Calculated properties

V_O defect in the interface region of a-La2O3 on a-HfO2, 1.5 Å into the amorphous La2O3 from interface 2, at a site bonded to 1 Hf + 2 La by HSE (remark: one site in one model; this method missed its lab check) → A_iso(177Hf) of the atom with the highest spin population, q = +1 254.2 MHz